Calculated properties

| compound | space group | theory | result |
|---|---|---|---|
| CaSb<sub>2</sub>Te<sub>4</sub> | R-3m | r2SCAN+rVV10 | theoretical density 5.72 g cm⁻³; E<sub>hull</sub> (compound itself excluded from the hull) 39 meV atom⁻¹; atomisation energy per atom 3.15 eV atom⁻¹ |
| ScTaC | P-3m1 | r2SCAN+rVV10 | G-modulus 56 GPa; Young's modulus 149 GPa |